Computed values

a-InGaZnO₄ at a low density of 4.75 g/cm³, Ga atom (bonded to 4 O at 1.80 to 1.94 Å), defect-free, melt-quenched sample 2 | HSE06 on r2SCAN geometries (remark: such values missed their lab check; a learned potential made the glass) | nuclear quadrupole coupling constant C_Q of ⁷¹Ga -20.0 MHz
amorphous Ga2O3, Ga atom (bonded to 4 O at 1.85 to 1.90 Å) (the higher in coupling of 2 such), defect-free, quenched sample 2 | LAK on r2SCAN geometries (remark: such values missed their lab check; a learned potential made the glass; the sign means little, as η is near 1) | nuclear quadrupole coupling constant C_Q of ⁷¹Ga 17.0 MHz
amorphous In-Ga-Zn oxide (In:Ga:Zn = 2:2:1), Ga atom (bonded to 6 O at 1.88 to 2.16 Å), defect-free, quenched sample 5 | r2SCAN with semicore states (remark: such values missed their lab check; a learned potential made the glass) | nuclear quadrupole coupling constant C_Q of ⁷¹Ga -26.1 MHz
amorphous InGaZnO_x (In/Ga/Zn molar ratio 1/3/2), Ga atom (bonded to 4 O at 1.82 to 1.86 Å), defect-free, melt-quenched sample 1 | LAK on r2SCAN geometries (remark: such values missed their lab check; a learned potential made the glass) | nuclear quadrupole coupling constant C_Q of ⁷¹Ga 11.2 MHz
amorphous InGaZnO_x (In/Ga/Zn molar ratio 1/2/1), Ga atom (bonded to 4 O at 1.82 to 1.85 Å), defect-free, melt-quenched sample 2 | HSE06 on r2SCAN geometries (remark: such values missed their lab check; a learned potential made the glass) | nuclear quadrupole coupling constant C_Q of ⁷¹Ga -5.9 MHz
amorphous In-Ga-O with In:Ga = 1:1, Ga atom (bonded to 4 O at 1.81 to 1.92 Å), defect-free, melt-quenched sample 4 | r²SCAN (remark: such values missed their lab check; a learned potential made the glass) | nuclear quadrupole coupling constant C_Q of ⁷¹Ga 21.1 MHz | EFG asymmetry parameter η 0.44
amorphous In-Ga-O with In:Ga = 1:5, Ga atom (bonded to 4 O; to 5 O without the defect; 2.38 Å from the defect) at an O vacancy (charge 0; the missing O was bonded to 1 In and 3 Ga; nearest metals Ga at 1.3 Å, In at 2.2 Å, Ga at 2.4 Å, Ga at 3.0 Å and In at 3.5 Å) | r²SCAN (remark: such values missed their lab check; a learned potential made the glass) | nuclear quadrupole coupling constant C_Q of ⁷¹Ga 20.3 MHz | EFG asymmetry parameter η 0.27
amorphous InGaZnO_x (In/Ga/Zn molar ratio 1/4/1), Ga atom (bonded to 4 O at 1.85 to 1.95 Å), defect-free, melt-quenched sample 2 | r²SCAN (remark: such values missed their lab check; a learned potential made the glass) | nuclear quadrupole coupling constant C_Q of ⁷¹Ga 19.7 MHz | EFG asymmetry parameter η 0.78